| Crystal | Symmetry | Functional | Mean atomic volume [Å³ per atom] |
|---|---|---|---|
| CuSrBaO3 | #44 | SevenNet-l3i5 (machine-learned potential) | 16.3 |